{"compound": "α-cristobalite SiO2(101) with 4.9 single silanols per nm²", "system": "surface O atom (bonded to Si, and to Mo of the adsorbate; 0.4 Å below the adsorbate-free surface's top heavy atom) beside the adsorbed product of the step O-H* + MoCl5 → O-MoCl4* + HCl, coverage 0.61 per nm²", "method": "r²SCAN+rVV10", "remark": "the product may have lower forms", "oxygen–silicon bond length [angstrom]": 1.68, "bond length between surface O and adsorbate Mo [angstrom]": 1.79}